First-principles data

- trigonal GaAlNAs (P3m1): DFT-PBE density of states N(E) averaged over approximately EF ± 0.2 eV 0.105 states/eV per atom